DFT results

compound; space group; method; result
SrB2O4; Pbcn, no. 60; r2SCAN; "density 3.34 g/cm³; energy above competing phases 7 meV/atom; cohesive energy 6.56 eV/atom"
Fe3AlSi2; P4/mmm; r2SCAN; "density 6.43 g/cm³; cohesive energy 4.75 eV/atom; states at Fermi level 0.234 per eV per atom"